dissociation step O2(a) → 2 O(a) over Ru(10-15) with an adlayer of 5.9 C2H5 per nm², A = 1.35 nm² / rev-vdW-DF2 (remark: this method missed its lab check on clean surfaces' barriers; it may split as it lands; the layer has a lower arrangement that the search missed; the layer rearranges into a higher form than its reference, and a lower one may exist; the search may have missed a lower arrangement of the layer) / E_TS − E_IS, with the adsorbed reactant as initial state 0.08 eV
elementary step N2H4* → NH2NH* + H* on Mo(110) precovered with 2.3 cyclopentadienyl groups per nm², A = 1.75 nm² / RPBE//rev-vdW-DF2 (remark: the barrier may be too high, as the path starts above the reactants' lowest state) / E_TS − E_IS, with the adsorbed reactant as initial state 0.73 eV / E_a,rev (from separately adsorbed products) 2.01 eV